First-principles data

[RPBE] single Mo atom adsorbed on W(110) at a biaxial strain of −1.5% (remark: not checked against measurements): adatom migration barrier for hopping in the most favourable direction = 0.763 eV
[ωB97M-V/SMD//B3LYP-D4] aqueous-phase scission by H3PO4 of the In–N linkage in the [In(OH)3–NH2]⁻ cluster representing InN in basic solution, 3 additional explicit waters, etchant concentration 1 mol/L, via initial coordination of the entering group to the metal (remark: this method missed its lab check; includes the metal's uptake of water; the metal may hold too few waters): ΔG_RC relative to isolated reactants (T = 25 °C) = -119.2 kJ/mol, ΔG‡(TS1) vs. separated reactants (In–O formation, 25 °C) = -105.1 kJ/mol, relative Gibbs energy ΔG of the intermediate (bond uncleaved, incoming non-water group bound to the metal, 25 °C, separated reactants as zero) = -140.3 kJ/mol, ΔG of TS2 vs. separated reactants (In–N cleavage, 25 °C) = -90.6 kJ/mol, ΔG of the product complex vs. separated reactants (25 °C) = -109.3 kJ/mol